## Ba2InIrO6 (barium indium iridium oxide) in No. 12, (2 0 -1)-oriented surface, terminated by Ba over O
r²SCAN results
WF: 3.39 eV

## Zn-Al compound Zn3Al5 in No. 123, (0 0 1)-oriented surface, terminated by Zn over Al
r²SCAN results
WF: 4.45 eV

## LaRhP (lanthanum rhodium phosphide) in No. 109, (1 0 1)-oriented surface, terminated by La over Rh
r²SCAN results
WF: 2.42 eV

## CeCuSb2 (cerium copper antimonide) in No. 129, (1 0 0)-oriented surface, terminated by CeCuSb2 over CeCuSb2
r²SCAN results
WF: 3.97 eV

## La2NiGa10 in I4/mmm, (001) surface, ending in half a plane of La over Ga
r²SCAN results
WF: 3.14 eV

## La-Co-Al compound LaCoAl4 in No. 51, (1 0 1)-oriented surface, terminated by La over Al
r²SCAN results
WF: 3.02 eV

## Ti-Ir-Al compound Ti6Ir7Al16 in No. 225, (1 1 0)-oriented surface, terminated by Ti (out of Ti2Al2) over Ti2Ir3Al8, Ti2Al2 and 2 Al
r²SCAN results
WF: 4.53 eV

## InTe5 (indium telluride) in No. 8, (1 0 0)-oriented surface, terminated by Te over In
r2SCAN+rVV10 results
WF: 4.79 eV

## TbIr4B4 (terbium iridium boride) in No. 86, (1 0 0)-oriented surface, terminated by Tb over Ir
r²SCAN results
WF: 2.89 eV

## Mg-Pd compound MgPd5 in No. 65, (0 0 1)-oriented surface, terminated by 3 Pd over MgPd2
r²SCAN results
WF: 4.98 eV

## VWP4 in Cm, (20-1) surface, ending in P over P and W
r²SCAN results
WF: 5.45 eV

## Y-Rh-Ir compound YRhIr in No. 74, (0 1 1)-oriented surface, terminated by a half-occupied layer of Rh over Y
r²SCAN results
WF: 2.84 eV